Computed values

## Ba2SrCaS4 (P2/m)
HSE06 results
shortest S–neighbor distance in the first coordination shell: 2.963 Å
maximum distance from S to its first-shell neighbors: 3.180 Å

## CdHgS2 (C2), +1.2% biaxial strain in the (010) plane
r²SCAN results
remark: doubtful: two programs disagree under PBEsol
shortest S–neighbor distance in the first coordination shell: 2.408 Å

## Ga2Se2S (Cm)
r²SCAN+D3(BJ) results
shortest S–neighbor distance in the first coordination shell: 2.302 Å
maximum distance from S to its first-shell neighbors: 2.615 Å

## TeS2 (C2)
r²SCAN+rVV10 results
shortest S–neighbor distance in the first coordination shell: 2.074 Å
maximum distance from S to its first-shell neighbors: 2.074 Å

## Ac4Se3STe2 (Cm, no. 8)
PBEsol results
shortest S–neighbor distance in the first coordination shell: 2.934 Å
maximum distance from S to its first-shell neighbors: 3.011 Å

## Cu4SnGeS6 (Cm), +3% biaxial strain in the (100) plane
PBEsol results
remark: doubtful
shortest S–neighbor distance in the first coordination shell: 2.268 Å

## Sr2Hf3S8 (C2/m)
r²SCAN results
shortest S–neighbor distance in the first coordination shell: 2.481 Å
maximum distance from S to its first-shell neighbors: 2.998 Å

## Pb2Sn2HgS5 (Cm)
HSE06 results
shortest S–neighbor distance in the first coordination shell: 2.363 Å
maximum distance from S to its first-shell neighbors: 3.154 Å

## BiSBr (P21/m, no. 11)
HSE06+D3 results
shortest S–neighbor distance in the first coordination shell: 2.611 Å
maximum distance from S to its first-shell neighbors: 2.729 Å

## Al2S3 (C2/m, no. 12)
r²SCAN+D3(BJ) results
shortest S–neighbor distance in the first coordination shell: 2.169 Å
maximum distance from S to its first-shell neighbors: 2.302 Å

## Cu2ZnGeTe3S (Cm, no. 8)
r²SCAN results
shortest S–neighbor distance in the first coordination shell: 2.270 Å
maximum distance from S to its first-shell neighbors: 2.386 Å

## HfZrS4 (C2/m, no. 12)
r²SCAN+D3(BJ) results
shortest S–neighbor distance in the first coordination shell: 2.534 Å
maximum distance from S to its first-shell neighbors: 2.563 Å

## LaYTl2S4 (P2/m, no. 10)
r²SCAN results
shortest S–neighbor distance in the first coordination shell: 2.766 Å
maximum distance from S to its first-shell neighbors: 3.322 Å

## CsKH2S2 (Pm, no. 6)
r²SCAN results
shortest S–neighbor distance in the first coordination shell: 1.344 Å
maximum distance from S to its first-shell neighbors: 1.345 Å

## LaAuSO2 (P21)
HSE06 results
shortest S–neighbor distance in the first coordination shell: 2.312 Å
maximum distance from S to its first-shell neighbors: 2.312 Å

## Rb2CsKAg4S4 (C2/m, no. 12)
HSE06 results
shortest S–neighbor distance in the first coordination shell: 2.519 Å
maximum distance from S to its first-shell neighbors: 2.563 Å